With PET-MAD-S 1.6 (machine-learned potential), we obtain for SnCd5S2Se4 [C2/m] a volume of 22.7 Å³/atom.
Calculations on Co3PtNi2 [P2/m] with r2SCAN+rVV10 yield a density of states within about 0.2 eV of the Fermi level of 0.729 states/eV per atom, a spin polarisation near the Fermi level of -60.88 % and a largest spin moment on one atom of 2.050 μB.
With r2SCAN+D3(BJ), we obtain for 4H-tin disulfide (at a pressure of 2 GPa) a theoretical smallest direct gap of 1.793 eV. When SnS2 (CdI2 type, P-3m1) at ambient pressure is measured, the smallest direct gap is 2.88 eV (single crystal, forbidden direct transitions, optical absorption).
Calculations on Ti2Si3 [P-4c2] with SCAN+rVV10 yield a density of states within about 0.4 eV of the Fermi level of 0.690 states/eV per atom.
Calculations on In3AlAs4 [Pm] (P1-ordered, unlike-pair fraction 42%) with SCAN (remark: doubtful: it includes the strain energy of another functional's geometry) yield an energy relative to the Cm order of -3.141 meV/atom.
With DFT (r2SCAN), we obtain for germania (GeO2) [P63/mmc] a density of 2.789 g/cm³, a mean distance to the nearest neighbour of 1.716 Å, a lattice constant a of 5.606 Å, a lattice constant c of 9.157 Å and a mean distance from the Ge site to its 4 nearest neighbours of 1.717 Å. Experimentally, GeO2 (phase not stated) has a density of 4.228 g/cm³ (298 K).
Calculations on CoFe6 [R-3m] with MACE-MPA-0 (machine-learned potential) yield an elastic constant C11 of 177.3 GPa, an elastic constant C12 of 59.47 GPa, an elastic constant C13 of 23.80 GPa, an elastic constant C33 of 207.0 GPa and an elastic constant C44 of 20.32 GPa.
Calculations on HfCoPdIn [F-43m] with DFT (LDA) (remark: doubtful) yield a net magnetic moment of 0.14 μB/atom.
With hybrid DFT (HSE06), we obtain for Zn2Hg2SSe3 [R3m] a formation energy of -0.57 eV/atom.
Calculations on Na3Cu3P2S8 [P1] with PBEsol+D3 (remark: doubtful) yield a hole mass (harmonic mean over directions) of 1.110 m_e.
With SevenNet-0 (machine-learned potential), we obtain for V2Co [I4/mcm] a bulk modulus of 204 GPa.
Calculations on Pb4SSe2Te [I-4m2] with DFT-PBEsol yield a volume of 29.1 Å³/atom.
Calculations on MgAgCl3 [P-31m] with DFT-PBEsol (remark: doubtful) yield a hole mass (harmonic mean over directions) of 1.617 m_e.
Calculations on PdAl8 [I4/mmm] with DFT (r2SCAN) yield a theoretical band gap of 0.00 eV.
Calculations on CdPb3Se4 [I-42m] with DFT (r2SCAN) yield a theoretical smallest direct gap of 1.076 eV.
With r2SCAN+D3(BJ), we obtain for Hf2SnS4Se2 [P3m1] (biaxial ε∥ = +1.5%, (0001) plane) a volume of 24.0 Å³/atom.
Calculations on NaMg2InSe4 [Aem2] with DFT (r2SCAN) yield an energy relative to the I-42m order of 20.42 meV/atom.
Calculations on TiV3Te8 [R-3m] (spins parallel) with DFT (LDA) yield a net magnetic moment of 0.09 μB/atom.
With hybrid DFT (HSE06), we obtain for Hf5MoRu4 [P4/mmm] a theoretical band gap of 0.00 eV.
With hybrid DFT (HSE06), we obtain for NiRhCu3 [Imm2] a theoretical band gap of 0.00 eV.
With rVV10, we obtain for PuRh3 [Pm-3m] (biaxial ε∥ = +1%, (110) plane) a density of states within about 0.2 eV of the Fermi level of 4.023 states/eV per atom, a mean Fermi velocity of 1.113 10⁵ m/s, an energy relative to the unstrained cell of 2.760 meV/atom and a mean in-plane stress, positive in tension of 2.765 GPa.
Calculations on scandia (Sc2O3) [Pbca] with DFT (r2SCAN) yield a theoretical band gap of 4.43 eV. In experiments on Sc2O3 (cubic, Ia-3), the band gap is 6.0 eV.
Calculations on Ag3CuRu2 [Amm2] with mBEEF yield a density of states within about 0.2 eV of the Fermi level of 0.645 states/eV per atom, a spin polarisation near the Fermi level of -37.29 % and a largest spin moment on one atom of 1.839 μB.
With rev-vdW-DF2, we obtain for copper cadmium tin selenide (Cu2CdSnSe4) [C2] a formation energy of -0.22 eV/atom.